First-principles data

- amorphous Ga-Zn oxide (Ga:Zn = 5:1), O atom (bonded to 2 Ga and 1 Zn; 2.76 Å from the defect) at an O vacancy (charge 0; the missing O was bonded to 3 Ga; nearest metals Ga at 1.5 Å, Ga at 1.6 Å, Ga at 2.2 Å, Ga at 3.1 Å and Zn at 3.5 Å): r²SCAN (remark: such values missed their lab check; a learned potential made the glass) nuclear quadrupole coupling constant C_Q of ¹⁷O 5.19 MHz, quadrupole asymmetry parameter η 0.28
- amorphous In-Ga mixed oxide with a molar In-to-Ga ratio of 1:5, O atom (bonded to 3 Ga; 3.48 Å from the defect) (the lower in coupling of 2 such) at an O vacancy (charge +2; the missing O was bonded to 3 Ga; nearest metals Ga at 2.2 Å, Ga at 2.6 Å, Ga at 2.9 Å, Ga at 3.1 Å and Ga at 3.1 Å): LAK on r2SCAN geometries (remark: such values missed their lab check; a learned potential made the glass) nuclear quadrupole coupling constant C_Q of ¹⁷O 5.29 MHz
- amorphous In-Zn mixed oxide with a molar In-to-Zn ratio of 5:1, O atom (bonded to 3 In at 2.05 to 2.11 Å), defect-free, melt-quenched sample 7: r2SCAN with semicore states (remark: such values missed their lab check; a learned potential made the glass) nuclear quadrupole coupling constant C_Q of ¹⁷O 5.55 MHz
- amorphous indium gallium zinc oxide with an atomic ratio of In:Ga:Zn = 1:4:1, O atom (bonded to 1 In and 2 Ga; 2.99 Å from the defect) at an O vacancy (charge 0; the missing O was bonded to 1 Ga and 2 Zn; nearest metals Zn at 1.5 Å, Ga at 1.7 Å, Zn at 1.9 Å, Ga at 3.2 Å and In at 3.6 Å): LAK on r2SCAN geometries (remark: such values missed their lab check; a learned potential made the glass; includes a lasting rearrangement of the glass; the sign means little, as η is near 1) nuclear quadrupole coupling constant C_Q of ¹⁷O -4.73 MHz
- amorphous indium gallium zinc oxide with an atomic ratio of In:Ga:Zn = 2:1:3, O atom (bonded to 4 Zn; 3.29 Å from the defect) at interstitial H (charge -1; as a hydroxyl; nearest metals Zn at 2.3 Å, In at 2.5 Å, Zn at 2.6 Å, In at 2.8 Å and In at 2.8 Å): HSE06 on r2SCAN geometries (remark: such values missed their lab check; a learned potential made the glass; it may ionize in a larger cell; metals trap two of the electrons, and in HSE06 such forms are almost never as stable as charge +1) nuclear quadrupole coupling constant C_Q of ¹⁷O -2.87 MHz
- amorphous Ga-Zn mixed oxide with a molar Ga-to-Zn ratio of 1:2, O atom (bonded to 1 Ga and 2 Zn; 2.99 Å from the defect) at an O vacancy (charge +2; the missing O was bonded to 1 Ga and 2 Zn; nearest metals Zn at 2.4 Å, Ga at 2.4 Å, Zn at 3.0 Å, Zn at 3.2 Å and Zn at 3.5 Å): HSE06 on r2SCAN geometries (remark: such values missed their lab check; a learned potential made the glass) nuclear quadrupole coupling constant C_Q of ¹⁷O 5.94 MHz
- amorphous Ga-Zn mixed oxide with a molar Ga-to-Zn ratio of 1:5, O atom (bonded to 1 Ga and 3 Zn; 3.81 Å from the defect) at interstitial H (charge -1; as H on metal; nearest metals Zn at 1.6 Å, Zn at 1.8 Å, Zn at 3.0 Å, Zn at 3.0 Å and Zn at 3.2 Å): r²SCAN (remark: such values missed their lab check; a learned potential made the glass; usually not the lowest form at this charge) nuclear quadrupole coupling constant C_Q of ¹⁷O -2.48 MHz, quadrupole asymmetry parameter η 0.65
- a-Ga$_2$O$_3$, O atom (bonded to 3 Ga; 3.64 Å from the defect) at interstitial H (charge +1; as a hydroxyl; nearest metals Ga at 2.4 Å, Ga at 2.5 Å, Ga at 2.5 Å, Ga at 2.6 Å and Ga at 3.0 Å): HSE06 on r2SCAN geometries (remark: such values missed their lab check; a learned potential made the glass) nuclear quadrupole coupling constant C_Q of ¹⁷O 5.52 MHz
- amorphous Ga-Zn mixed oxide with a molar Ga-to-Zn ratio of 2:1, O atom (bonded to 3 Ga; 2.94 Å from the defect) at interstitial H (charge -1; as a hydroxyl; nearest metals Ga at 2.4 Å, Ga at 2.6 Å, Ga at 2.9 Å, Zn at 3.0 Å and Ga at 3.1 Å): LAK on r2SCAN geometries (remark: such values missed their lab check; a learned potential made the glass; metals trap two of the electrons) nuclear quadrupole coupling constant C_Q of ¹⁷O 5.38 MHz
- amorphous indium gallium zinc oxide with an atomic ratio of In:Ga:Zn = 3:2:1, O atom (bonded to 2 In and 1 Ga; 3.44 Å from the defect) at an O vacancy (charge +2; the missing O was bonded to 1 In, 1 Ga and 1 Zn; nearest metals Ga at 2.2 Å, In at 2.5 Å, Zn at 2.6 Å, In at 3.1 Å and Ga at 3.5 Å): LAK on r2SCAN geometries (remark: such values missed their lab check; a learned potential made the glass) nuclear quadrupole coupling constant C_Q of ¹⁷O 4.49 MHz
- amorphous indium gallium zinc oxide with an atomic ratio of In:Ga:Zn = 2:3:1, O atom (bonded to 1 In and 2 Ga; 2.95 Å from the defect) at an O vacancy with one H 3.9 Å away (charge -1; as H on metal; the missing O was bonded to 1 In, 2 Ga and 1 Zn; the metals nearest to the vacant site are Zn at 1.5 Å, Ga at 1.8 Å, Ga at 2.1 Å, Zn at 2.6 Å and In at 3.6 Å): HSE06 on r2SCAN geometries (remark: such values missed their lab check; a learned potential made the glass; metals trap two of the electrons, and in HSE06 such forms are almost never as stable as charge +1) nuclear quadrupole coupling constant C_Q of ¹⁷O 3.35 MHz
- amorphous In-Ga mixed oxide with a molar In-to-Ga ratio of 1:1, O atom (bonded to 1 In and 2 Ga at 1.90 to 2.30 Å), defect-free, melt-quenched sample 8: LAK on r2SCAN geometries (remark: such values missed their lab check; a learned potential made the glass) nuclear quadrupole coupling constant C_Q of ¹⁷O 4.96 MHz